Simulation summary

compound  symmetry  system  functional  work function φ [eV]
Co7Ni  Fm-3m  (100) surface, ending in 4 Co over Co3Ni  r2SCAN meta-GGA  4.40
Sc4RhPt2Zn  R-3m  (10-11) surface, ending in Zn over Sc  r2SCAN meta-GGA  3.56